First-principles data

compound & symmetry & functional & remark & elastic modulus C44 [GPa] & Poisson's ratio νH in the Hill approximation & longitudinal wave velocity of the polycrystalline aggregate [km s⁻¹] & aggregate shear-wave velocity VS [km s⁻¹] & Debye temperature ΘD from the average sound velocity [K] \\
\hline
BaCa₂Zn₂CdIn & R3m, rhombohedral & PET-OMAD-S (machine-learned potential) & - & 15.68 & 0.269 & 3.321 & 1.866 & 202.1 \\
Li₂HfF₆ & P3̄1m, trigonal & PET-OMAD-S (machine-learned potential) & - & 45.50 & 0.240 & 4.602 & 2.691 & 400.4 \\
Cs₃In₃P₂ & R3̄m, rhombohedral & SevenNet-0 (machine-learned potential) & doubtful: it relaxed to a cell whose proportions differ from the given one's by over 8% & 4.06 & 0.395 & 2.095 & 0.872 & 88.91 \\
Mn₄CoNi₁₅ & P4/mmm, tetragonal & MACE-MPA-0 (machine-learned potential) & - & 127.2 & 0.279 & 6.227 & 3.446 & 508.6 \\